First-principles data

Calculations on the (110) surface of Sr2P2O7 (C2/m) (5.7 Å film) with HSE06 yield a theoretical minimum direct band gap of 5.298 eV.

With HSE03, we obtain for the (010) facet of Ge9C (Cm) (7.7 Å slab) a theoretical minimum direct band gap of 0.457 eV.

Calculations on the (101) facet of CrCo5Al4 (P4/mmm) (11.1 Å slab) with PBEsol yield a D(E) averaged from about 0.2 eV below to about 0.2 eV above E_F of 0.729 states/eV per atom, a spin polarization near the Fermi level of 32.54 % and a largest on-site spin moment of 1.456 μB.

Calculations on the (110) facet of W5Mo4 (I4/mmm) (13.3 Å slab) with r2SCAN yield a ⟨d_NN⟩ of 2.687 angstrom, a distance between the top and bottom atomic planes of the slab of 11.01 angstrom and a shortest interatomic distance d_min of 2.660 angstrom.

Calculations on K2PtTe2 (C2/m) with r2SCAN yield a length of lattice vector a of 8.892 angstrom, a unit-cell parameter b of 10.31 angstrom and a lattice parameter c of 3.987 angstrom.

Calculations on a neutral Se-on-S antisite in TaPtSSe3 (P3m1) (24-atom cell, from the pure elements) with PET-MAD-S 1.6 (machine-learned potential) (remark: doubtful: it includes the strain energy of another functional's geometry) yield an E_f of 0.42 eV.

With r²SCAN+D3(BJ), we obtain for Bi_{Sb} (next to 6 Se) in Sb2Se2Te (R3m) (1 out of 14) a substitution energy E_sub of -0.45 eV.

Calculations on Pt5TlP (P4/mmm) with HSE06 yield a D(E) averaged from about 0.4 eV below to about 0.4 eV above E_F of 0.167 states/eV per atom.